Calculated properties

When beryllium telluride (BeTe) in #216 (biaxially strained by -0.8% in the (111) plane) is calculated with LDA+SOC, the hole mass (harmonic mean over directions) is 0.261 m_e.